fluorinated w-ZnO(10$\bar{1}$0), 11.9 F nm⁻², Cl atom (in BCl2; bonded to B; one of 2 alike) of reacted BCl3 (split into BCl2 (on O) and Cl (on Zn)), coverage 0.75 per nm²; r²SCAN on r²SCAN+rVV10 geometries (remark: the surface is metastable, as it has a lower form; other products may be lower); Bader effective charge of chlorine in the ground state: -0.68 e; Q$_{Bader}$ of Cl (final state, incl. core-hole charge): 0.05 e; gain in QTAIM electron population of the adsorbate due to the core hole (exaggerates the charge transfer): 0.19; difference between the highest and lowest initial-state Cl 2p3/2 shifts of like atoms: 0.13 eV
one additional Cl atom incorporated in an amorphous TiSi matrix, in one cell, at the highest saddle of the easiest endless path, with nearby atoms Ti 2.22, Ti 2.43, Si 2.53, Ti 2.75 Å away; r²SCAN (remark: a learned potential made the glass); QTAIM charge on Cl: -0.88 e; approximate volume change per added Cl atom: 27.7 Å3; maximum atomic displacement in the host (occurring for Si): 1.04 Å
clean Ir(111) surface, Cl atom (bonded to In) of intact adsorbed InCl3, coverage 0.98 per nm²; r²SCAN on r²SCAN+rVV10 geometries (remark: at best metastable, as a reacted form is lower; a charge-transfer final state, so the main line may lie higher); Q$_{Bader}$ of Cl (final state, incl. core-hole charge): 0.06 e; gain in QTAIM electron population of the adsorbate due to the core hole (exaggerates the charge transfer): 0.72
clean Ta(110) surface, Cl atom (in AlCl2; bonded to Al) of the adsorbed product of the step AlCl3 → AlCl2* + Cl*, coverage 0.81 per nm²; r²SCAN on r²SCAN+rVV10 geometries (remark: the product may have lower forms; a charge-transfer final state, so the main line may lie higher); Q$_{Bader}$ of Cl (final state, incl. core-hole charge): -0.06 e; gain in QTAIM electron population of the adsorbate due to the core hole (exaggerates the charge transfer): 0.76
molybdenum silicide (MoSi$_2$) (I4/mmm), Cl interstitial defect, another low site, Cl takes a site of Si and pushes that atom out, Cl next to 5 Mo and 5 Si, host Si displaced off the lattice sites, 0.22 Å from the nearest ideal Si site; r²SCAN; net Bader charge of chlorine: -0.73 e; V$_{Bader}$(Cl): 15.2 Å3
niobium nitride (Nb$_2$N) (P$\bar{3}$1m), Cl$_{\mathrm{i}}$ migration, at rest Cl takes a site of N and pushes that atom out, at the highest saddle for diffusion within the (001) plane, Cl next to 6 Nb and 4 N; r²SCAN; net Bader charge of chlorine: -0.92 e; V$_{Bader}$(Cl): 14.8 Å3
hydroxylated (0001) surface of α-Al$_2$O$_3$ with a bridging OH density of 15.3 nm⁻², Cl atom (bonded to 2 Al; accepting an H bond from O) of intact adsorbed Al2Cl6, coverage 0.73 per nm²; r²SCAN on r²SCAN+rVV10 geometries (remark: partly dissociated, with a bond stretched by over 18%); Bader effective charge of chlorine in the ground state: -0.83 e; Q$_{Bader}$ of Cl (final state, incl. core-hole charge): -0.06 e; gain in QTAIM electron population of the adsorbate due to the core hole (exaggerates the charge transfer): 0.11
an extra Cl atom in amorphous W2N, in one cell, at the most stable site, with nearby atoms W 2.54, W 2.56, W 2.63, N 2.79, N 2.82, W 3.00, W 3.13, W 3.17 Å away; r²SCAN (remark: a most stable site has a host atom moved to another place, and a lower one may have been missed; a learned potential made the glass); QTAIM charge on Cl: -0.66 e; approximate volume change per added Cl atom: 14.6 Å3; maximum atomic displacement in the host (occurring for N): 2.91 Å
pristine ($\bar{1}$11) facet of m-ZrO$_2$, Cl atom (in Cl5W; bonded to W; Cl-W 2.31 Å) of reacted WCl6 (split into Cl5W (on O and Zr) and Cl (on Zr)), coverage 0.75 per nm²; r²SCAN on r²SCAN+rVV10 geometries (remark: other products may be lower; less sure, as electrons probably drifted into a level that the hole pulls down); Q$_{Bader}$ of Cl (final state, incl. core-hole charge): 0.11 e; gain in QTAIM electron population of the adsorbate due to the core hole (exaggerates the charge transfer): 0.32
Si(100)-(2×1), with one F on each dimer atom, Cl atom (bonded to Si of the surface) of reacted ClF3 (split into Cl (on Si) and 3 × F (on Si)), coverage 0.85 per nm²; r²SCAN on r²SCAN+rVV10 geometries (remark: other products may be lower); Bader effective charge of chlorine in the ground state: -0.70 e; Q$_{Bader}$ of Cl (final state, incl. core-hole charge): 0.05 e; gain in QTAIM electron population of the adsorbate due to the core hole (exaggerates the charge transfer): 0.24
partially F-terminated AlN(0001) (three F to every four top Al atoms), Cl atom (bonded to Zr; one of 2 alike) of intact adsorbed ZrCl4, coverage 1.00 per nm²; r²SCAN on r²SCAN+rVV10 geometries (remark: the slab has an unscreened polarization field; a bond of the surface opens); Bader effective charge of chlorine in the ground state: -0.52 e; Q$_{Bader}$ of Cl (final state, incl. core-hole charge): 0.14 e; gain in QTAIM electron population of the adsorbate due to the core hole (exaggerates the charge transfer): 0.14
bare monoclinic HfO2(001), Cl atom (in AlCl2; bonded to Al, and to Hf of the surface) of reacted AlCl3 (split into AlCl2 (on Hf and O) and Cl (on Hf)), coverage 0.95 per nm²; r²SCAN on r²SCAN+rVV10 geometries (remark: the surface is metastable, as it has a lower form; other products may be lower); Bader effective charge of chlorine in the ground state: -0.76 e; Q$_{Bader}$ of Cl (final state, incl. core-hole charge): -0.01 e; gain in QTAIM electron population of the adsorbate due to the core hole (exaggerates the charge transfer): 0.19